First-principles data

At the r2SCAN+D3(BJ) level, BiSbP2S2 (P1) (remark: doubtful: the reference from which the result counts may be unsound) shows a ΔH_mix relative to SbPS (P1) and BiPS (P1) of -0.393 meV/atom. According to HSE06+D3(BJ), BiSb3P4S4 (P1) (remark: doubtful: it includes the strain energy of another functional's geometry) has a ΔH_mix relative to SbPS (P1) and BiPS (P1) of 3.934 meV/atom. According to r2SCAN+D3(BJ), Bi3SbP4S4 (P1) (remark: doubtful: the reference from which the result counts may be unsound) has a ΔH_mix relative to SbPS (P1) and BiPS (P1) of -9.715 meV/atom.